DFT results

tetragonal K2CuMnF6 (P4/m) / r2SCAN+U (remark: the magnetic order is undecided) / largest atomic moment 4.12 μB / magnetisation 0.34 T / size of the spin polarisation at Fermi level 100 % / lead of parallel spins over the best other order -41 meV per magnetic atom
monoclinic NbVP2S6 (C2) / r2SCAN+rVV10 / largest atomic moment 2.09 μB / magnetisation 0.00 T
tetragonal YbHf2Ta3Ge3 (I4/mmm) / r²SCAN (remark: the magnetic order is undecided) / largest atomic moment 0.22 μB / magnetisation 0.02 T / size of the spin polarisation at Fermi level 47 % / lead of parallel spins over the best other order 0.0 meV per magnetic atom
tetragonal CrVO5 (P4/n) / r2SCAN+U / largest atomic moment 0.78 μB / magnetisation 0.00 T / lead of parallel spins over the best other order -8 meV per magnetic atom
monoclinic CoB2O4F2 (Cm) / r2SCAN+rVV10 / largest atomic moment 1.71 μB / magnetisation 0.00 T / lead of parallel spins over the best other order -5 meV per magnetic atom
rhombohedral GdBrF (R3m) / r2SCAN+rVV10 (remark: the magnetic order is undecided) / largest atomic moment 7.11 μB / magnetisation 0.00 T / lead of parallel spins over the best other order 0.0 meV per magnetic atom
GdPdGe2 (Cmcm) / r²SCAN / largest atomic moment 7.12 μB / magnetisation 0.00 T / size of the spin polarisation at Fermi level 0.0 % / lead of parallel spins over the best other order -12 meV per magnetic atom
tetragonal UOBr (P4/nmm) / r2SCAN+rVV10 / largest atomic moment 2.34 μB / magnetisation 0.00 T / lead of parallel spins over the best other order -8 meV per magnetic atom